Crystal  Symmetry  Case  Theory  Shortest P-Si interatomic distance [Å]  Shortest P-Zr interatomic distance [Å]  P–vacancy distance (vacancy on the nearest ideal Si site) [Å]
ZrSi2  Cmcm  phosphorus trapped by the silicon vacancy, the lowest of the inequivalent Si sites, P next to 2 Si and 6 Zr  DFT (r2SCAN)  2.39  2.71  0.07